At the LAK level, BaCaS2 in R-3m (biaxially strained by +0.8% in the (0001) plane) shows an E(ε) − E(0) of 1.013 meV atom⁻¹ and an average in-plane stress (σxx + σyy)/2 (tensile > 0) of 0.731 GPa.
At the PET-OMAD-S (machine-learned potential) level, B11 TiAu in P4/nmm (remark: without LO-TO splitting) shows a highest-frequency Γ mode without LO–TO splitting of 282 cm⁻¹.
At the r²SCAN level, ScZrIn in I4mm shows an electrical resistivity at 300 K of 33.2 μΩ·cm.
According to HSE, NbPt in P4/nmm (on the lattice of WPt) has a D(E) averaged from about 0.2 eV below to about 0.2 eV above EF of 0.447 states/eV per atom and an average electron speed at the Fermi level of 6.423 10⁵ m/s.
According to PBEsol+DMFT, CoAg5 in Cmmm (remark: not the ground state) has a maximum long-time d-shell magnetic moment in the paramagnetic phase of 1.880 μB and a highest instantaneous on-site magnetic moment of the d electrons of 1.954 μB.
At the GGA-PBEsol level, NbCu in Cmcm (remark: doubtful) shows an average electron speed at the Fermi level of 4.146 10⁵ m/s.
According to r²SCAN, Ru2HfSi in P4/mmm has a bulk modulus B of 245 GPa.
At the HSE level, Hf2Sb in I4/mmm shows a calculated electronic band gap of 0.00 eV.